Na2HfF6 [P2_1/c, monoclinic]; HSE06; theoretical Eg^dir 9.30 eV
MgInPO4 [Pna2_1, orthorhombic]; r2SCAN; theoretical Eg^dir 3.31 eV